First-principles data

CoFe in Amm2, (010) surface, 4.0 Å film
functional: GGA-PBE
surface energy: 2.2 J/m²

trigonal N3 Sc2 Y1 in P-3m1, substitutional titanium on the yttrium site, 1-in-6 replacement
functional: PET-OMAD-S (machine-learned potential)
substitution energy: -0.2 eV

rock-salt ZrN in Fm-3m, (001)-oriented surface, 15.9 Å thick film
functional: PBE+rVV10L
work function: 2.4 eV
measured: ZrN (Fm-3m): work function = 3.9 eV

triclinic Bi3 Sb1 Te6 in P1
functional: r²SCAN+D3(BJ)
lattice constant a: 4.363 Å
lattice constant b: 7.564 Å
lattice constant c: 10.75 Å